Calculated properties

## gas-phase oxidative addition of H2 to Rh(CH2CHCH2)(CO)2 to form RhH2(CH2CHCH2)(CO)2
transition-state theory with Eckart tunneling on r²SCAN-D4//ωB97X-D3(BJ) results
remark: the same calculation in ωB97M-V missed its lab check on rates; may be far slower at low pressure
log10 of the rate constant in cm³ molecule⁻¹ s⁻¹ (100 °C, high-pressure limit): -17.8
log10 of the rate constant in cm³ molecule⁻¹ s⁻¹ (200 °C, high-pressure limit): -16.6
log10 of the rate constant in cm³ molecule⁻¹ s⁻¹ (300 °C, high-pressure limit): -15.8
log10 of the rate constant in cm³ molecule⁻¹ s⁻¹ (400 °C, high-pressure limit): -15.2

## adsorbate layer of OH on Si-terminated RhSi(011) with the MnP structure (axes c > a > b), surface cell area 1.58 nm²
r²SCAN+rVV10//rev-vdW-DF2 results
remark: not checked against measurements; the surface itself rearranges; lies above a mixture of thinner and denser layers in rev-vdW-DF2
mean formation energy per adsorbate (6.3 per nm², against H2O(g) and H2(g)): -1.11 eV
mean formation energy per adsorbate (7.6 per nm², against H2O(g) and H2(g)): -0.98 eV
mean formation energy per adsorbate (10.1 per nm², against H2O(g) and H2(g)): -0.80 eV
mean formation energy per adsorbate (12.6 per nm², against H2O(g) and H2(g)): -0.71 eV

## gaseous Y(acnac)3, acnac: 4-methylamino-3-penten-2-onato
PBE0-D3(BJ) results
shortest Y-N distance (centre to ligand): 2.389 Å
longest Y-N distance (centre to ligand): 2.410 Å
shortest Y-O distance (centre to ligand): 2.192 Å
longest Y-O distance (centre to ligand): 2.220 Å
intrinsic atomic orbital charge on the central Y: 1.36 e
Bader charge on the central Y: 2.28 e

## wurtzite aluminum nitride, Ru atom occupying an Al lattice site, q = +1, defect density 1×10²⁰ cm⁻³, without phonon-carrier scattering
r²SCAN + T-matrix and Boltzmann transport results
remark: this method missed its lab check on dopants that give free carriers; the defect's scattering is probably a little low
lattice thermal conductivity at 300 K (perpendicular to c): 131 W/(m K)
lattice thermal conductivity at 300 K (along c): 129 W/(m K)